crystal & space group & system & theory & remark & result \\
\hline
rhombohedral BaBiO3 & R-3 & - & HSE06 & doubtful: the cell's symmetry or starting geometry may have kept it from a lower structure & d$_{min}$(Ba–first shell) 2.712 Å; largest Ba–ligand distance in the first coordination shell 2.712 Å \\
monoclinic Ba$_3$SrMg$_2$Si$_4$O$_{14}$ & Cm, No. 8 & - & HSE06 & - & d$_{min}$(Ba–first shell) 2.647 Å; largest Ba–ligand distance in the first coordination shell 2.950 Å \\
monoclinic BaGd$_2$Se$_3$ & C2/m, No. 12 & - & PBEsol & - & d$_{min}$(Ba–first shell) 3.189 Å; largest Ba–ligand distance in the first coordination shell 3.191 Å \\
tetragonal BaSrZrTaO$_6$ & P4/nmm, No. 129 & shear strain of +1.5% between the [001] and [110] directions & r²SCAN & doubtful: the cell may not be fully relaxed & d$_{min}$(Ba–first shell) 2.906 Å \\
monoclinic BaAgN & C2/c, No. 15 & - & r²SCAN & - & d$_{min}$(Ba–first shell) 2.762 Å; largest Ba–ligand distance in the first coordination shell 2.951 Å \\
Ba3W2O9 & R-3m & at 6 GPa & HSE06 & doubtful: two programs disagree under PBEsol & d$_{min}$(Ba–first shell) 2.744 Å \\
Ba3Cu6SiGe2 & C2/m & - & r²SCAN & - & d$_{min}$(Ba–first shell) 3.168 Å; largest Ba–ligand distance in the first coordination shell 3.732 Å \\